am-InGaZnO4, O atom (bonded to 1 In, 1 Ga and 1 Zn; 3.19 Å from the defect) at interstitial H (charge -1; as H on metal; nearest metals Zn at 1.7 Å, Zn at 1.7 Å, Zn at 2.6 Å, Zn at 2.8 Å and Zn at 3.3 Å) by r²SCAN (remark: such values missed their lab check; a learned potential made the glass; usually not the lowest form at this charge; includes a lasting rearrangement of the glass) => ¹⁷O quadrupole coupling constant (C_Q) 4.50 MHz, EFG asymmetry parameter η 0.29